First-principles data

At the DFT (PBEsol) level, a sheet of LiAlI4 shows an E_vac − E_CBM of 4.28 eV.
According to DFT-LDA, an isolated sheet of bismuth telluroiodide (BiTeI) (isotropic in-plane strain of +1.5%) (remark: doubtful) has an E_vac − E_CBM of 4.30 eV.
According to HSE06@PBE, an isolated sheet of W₂MoTe₂SSe₃ (isotropic in-plane strain of -0.75%) (remark: doubtful) has an E_vac − E_CBM of 3.12 eV.
At the HSE06@PBE level, an isolated sheet of Bi₂Te₂S (remark: doubtful) shows an E_vac − E_CBM of 4.02 eV.
According to r2SCAN meta-GGA, an isolated sheet of ordered MoTe₁.₅S₀.₅ (remark: doubtful) has an E_vac − E_CBM of 3.74 eV.
According to DFT-LDA, an isolated sheet of thallium(I) selenide (Tl₂Se) has an E_vac − E_CBM of 3.50 eV.
According to r2SCAN meta-GGA, an isolated sheet of Sb₂SeTe₂ has an E_vac − E_CBM of 4.33 eV.
According to DFT (PBEsol), an isolated sheet of ordered Sn₀.₅Si₀.₅S₀.₅Se₁.₅ (remark: doubtful) has an E_vac − E_CBM of 5.69 eV.
According to DFT (PBEsol), an isolated sheet of ordered Hf₀.₅Ti₀.₅O₃ (remark: doubtful) has an E_vac − E_CBM of 6.05 eV.
At the DFT (PBE) level, an isolated sheet of ordered Hf₀.₅Zr₀.₅O₂ (in-plane uniaxial ε = -1%, ⊥ shortest lattice translation) shows an E_vac − E_CBM of 3.27 eV.
At the DFT (PBEsol) level, an isolated sheet of germanium telluride (GeTe) shows an E_vac − E_CBM of 3.45 eV.
According to DFT (PBE), an isolated sheet of ordered Ga₂Se₁.₅Te₁.₅ (at the lattice parameters of Sb₄Se₃Te₃) (remark: doubtful: a control may not isolate what it is meant to, or may not be quite as described) has an E_vac − E_CBM of 5.02 eV.
At the HSE06@PBE level, an isolated sheet of SnPtSe₄ (isotropic in-plane strain of +0.5%) shows an E_vac − E_CBM of 4.44 eV.
According to PBEsol+D3(BJ), an isolated sheet of SnZnO₂ (remark: doubtful) has an E_vac − E_CBM of 5.34 eV.
At the RPBE level, an isolated sheet of Hg₃AsSe₄I (isotropic in-plane strain of +2%) (remark: doubtful) shows an E_vac − E_CBM of 3.81 eV.
At the rev-vdW-DF2 level, an isolated sheet of GeSb₂Se₄ (remark: doubtful) shows an E_vac − E_CBM of 5.74 eV.